We ran r2SCAN with HSE06 band edges on N_S in defect chalcopyrite ZnGa2S4 and found that its (0/−1) level relative to the valence band maximum is 1.38 eV and its (0/−1) level's depth below the conduction band minimum is 2.16 eV. We ran DFT (r2SCAN) on an isolated Ga solute atom in Ru5Si3 (Pbam, no. 55) (remark: it replaces Si) and found that its solution energy at the solubility limit is 0.62 eV and its solute relaxation volume is 2.2 Å³ per solute atom. We ran DFT (r2SCAN) on one copper and one strontium atom with their lattice sites swapped in Sr2Cu(HSeO3)2(SeO3)2 (P-1, no. 2) (charge: 0) and found that its E_f (close antisite pair) is 3.00 eV. When Tb_Hg in Ag4HgGe2S7 (Cc, no. 9) (at the allowed chemical potentials that minimize its formation energy) is calculated with r2SCAN with HSE06 band edges, the formation energy at the VBM for charge state +1 is -0.18 eV, the formation energy at the VBM for charge state 0 is 1.43 eV and the formation energy at the VBM for charge state -1 is 3.10 eV. We ran hybrid DFT (HSE06) on the NdHO(100) surface (P4/nmm, no. 129) (Nd2H2O2 termination above HO, from the bulk band edges) (remark: 4f levels left out) and found that its electron affinity χ is 1.46 eV. We ran DFT (r2SCAN) on the CuAuGa2O4(11-20) surface (P-6m2, no. 187) (CuAuGa2O4 termination above CuAuGa2O4) and found that its Δz of surface Cu (positive away from the slab center) is -0.12 Å, its Δz of surface Au (positive away from the slab center) is 0.04 Å, its Δz of surface Ga (positive away from the slab center) is -0.20 Å and its Δz of surface O (positive away from the slab center) is 0.03 Å. When Li on Mg's site in CaMg(AsO4)F (C2/c) (in the growth that favours it most) is calculated with r2SCAN with HSE06 band edges (remark: further charges may be stable), the formation energy at the VBM for charge state 0 is 1.85 eV and the formation energy at the VBM for charge state -1 is 3.61 eV. We ran hybrid DFT (HSE06) on vacancy-mediated Cd diffusion on the Zn sublattice in ZnS (F-43m, no. 216) (zinc-blende, charge state -2) and found that its energy barrier for three-dimensional migration is 1.36 eV and its maximum saddle-point energy of jumps in which the solute moves is 0.80 eV. We ran hybrid DFT (HSE06) on the (001) surface of AlOCl (Pmmn) (ending in Cl over Al, from the bulk band edges) and found that its valence band maximum below the vacuum level is 8.84 eV. When V_C in antifluorite Mg2C is calculated with r2SCAN with HSE06 band edges (remark: further charges may be stable), the (+2/+1) level relative to the valence band maximum is 1.33 eV, the (+2/+1) level's depth below the conduction band minimum is 0.06 eV, the (+1/0) level relative to the valence band maximum is 1.38 eV and the (+1/0) level's depth below the conduction band minimum is 0.02 eV. We ran hybrid DFT (HSE06) on F_O in MoO3-II (Wyckoff position 2e at (0.6, 0.25, 0.18)) and found that its (+1/0) level relative to the valence band maximum is 2.37 eV, its (+1/0) level's depth below the conduction band minimum is 1.18 eV, its (0/−1) level relative to the valence band maximum is 2.90 eV and its (0/−1) level's depth below the conduction band minimum is 0.64 eV. When N_S in In6S7 (P21/m, no. 11) (lattice site 2e (0.56, 0.25, 0.59), growth environment where the defect forms most readily) is calculated with r2SCAN with HSE06 band edges (remark: further charges may be stable), the defect formation energy with E_F halfway between the VBM and CBM is 2.28 eV. We ran r2SCAN+rVV10 with HSE06 band edges on Tb_Zn in ZnTe (F-43m, no. 216) (at the allowed chemical potentials that minimize its formation energy) and found that its defect formation energy with E_F halfway between the VBM and CBM is 1.83 eV. When the (101) surface of CaNi2Ge2 (I4/mmm) (ending in half a plane of Ca over Ni) is calculated with DFT (r2SCAN), the isotropic part of the surface stress tensor (positive for tension) is 0.5 N/m. We ran r2SCAN with HSE06 band edges on S_O in m-ZrO2 (Wyckoff position 4e at (0.43, 0.17, 0.66)) (remark: further charges may be stable) and found that its (+4/+2) level relative to the valence band maximum is 1.50 eV, its (+4/+2) level's depth below the conduction band minimum is 3.70 eV, its (+2/0) level relative to the valence band maximum is 1.98 eV, its (+2/0) level's depth below the conduction band minimum is 3.22 eV, its (0/−2) level relative to the valence band maximum is 5.13 eV and its (0/−2) level's depth below the conduction band minimum is 0.07 eV. When V_Al in InAlO3 (P63/mmc, no. 194) (at the allowed chemical potentials that minimize its formation energy) is calculated with r2SCAN with HSE06 band edges (remark: further charges may be stable), the defect formation energy with E_F halfway between the VBM and CBM is 4.87 eV.